Calculated properties

Calculations on Rb4Li2BiSb (Amm2, orthorhombic) with WC (remark: doubtful: it includes the strain energy of another functional's geometry) yield an energy of mixing from Rb2LiBi and Rb2LiSb in the Cmcm structure of 0.303 meV/atom.